Calculated properties

When amorphous SiO2/HfO2 with a mixed-oxide dipole layer (75% B, 25% Th) is calculated with r2SCAN meta-GGA (remark: a learned potential made the glass), the ΔV_th is -0.295 V, the increase in total thickness (Δd) is 2.44 Å and the energy relative to the crystalline oxide, normalised per cation is 0.178 eV.
When amorphous SiO2/HfO2 with a mixed-oxide dipole layer (75% Pm, 25% Ga) is calculated with r2SCAN meta-GGA (remark: a learned potential made the glass), the ΔV_th is -0.537 V, the increase in total thickness (Δd) is 2.50 Å and the energy relative to the crystalline oxide, normalised per cation is -0.219 eV.
When amorphous SiO2/HfO2 with a mixed-oxide dipole layer (50% Ca, 50% Ge) is calculated with r2SCAN meta-GGA (remark: a learned potential made the glass), the ΔV_th is -0.464 V, the increase in total thickness (Δd) is 2.35 Å and the energy relative to the crystalline oxide, normalised per cation is -0.252 eV.
When GdO_x-inserted amorphous SiO2/HfO2 is calculated with r2SCAN meta-GGA (remark: a learned potential made the glass), the ΔV_th is -0.396 V, the increase in total thickness (Δd) is 2.65 Å and the energy relative to the crystalline oxide, normalised per cation is -0.181 eV.
We ran r2SCAN meta-GGA on amorphous SiO2/HfO2 with a mixed-oxide dipole layer (50% Te, 50% V) (remark: a learned potential made the glass) and found that its ΔV_th is -0.657 V, its increase in total thickness (Δd) is 3.62 Å and its energy relative to the crystalline oxide, normalised per cation is -0.293 eV.
We ran r2SCAN meta-GGA on amorphous SiO2/HfO2 with a mixed-oxide dipole layer (75% Be, 25% Mo) (remark: a learned potential made the glass) and found that its ΔV_th is -0.009 V, its increase in total thickness (Δd) is 1.96 Å and its energy relative to the crystalline oxide, normalised per cation is 0.402 eV.
We ran r2SCAN meta-GGA on amorphous SiO2/HfO2 with a mixed-oxide dipole layer (50% Al, 50% Lu) (remark: a learned potential made the glass) and found that its ΔV_th is -0.135 V, its increase in total thickness (Δd) is 2.16 Å and its energy relative to the crystalline oxide, normalised per cation is 0.262 eV.
When amorphous SiO2/HfO2 with a mixed-oxide dipole layer (75% Dy, 25% Nb) is calculated with r2SCAN meta-GGA (remark: a learned potential made the glass), the ΔV_th is -0.320 V, the increase in total thickness (Δd) is 2.73 Å and the energy relative to the crystalline oxide, normalised per cation is -0.075 eV.